Computed values

Calculations on tetrakis(dimethylamido)hafnium adsorbed on a full inhibitor layer of benzenethiol (bound by PhSH → C6H5S* + ½ H2; 5.4 per nm²) on bare Cu(111) (1.48 nm² cell) with r2SCAN+rVV10 yield a shortest distance from the molecule's N to an inhibitor's H of 2.51 Å, a height of the precursor's Hf above the undisturbed layer's top heavy atom of 4.1 Å and a net Bader charge of the adsorbed molecule of 0.02 e.
Calculations on (cyclopentadienyl)tris(dimethylamido)hafnium adsorbed on a full inhibitor layer of benzenethiol (bound by PhSH + OH* → C6H5S* + H2O; 4.2 per nm²) on amorphous HfO2 with 6.7 OH per nm² (1.19 nm² cell) with r2SCAN+rVV10 (remark: one patch of a glass that a learned potential made) yield a shortest distance from the molecule's N to an inhibitor's H of 2.51 Å, a height of the precursor's Hf above the undisturbed layer's top heavy atom of 2.6 Å and a net Bader charge of the adsorbed molecule of 0.01 e.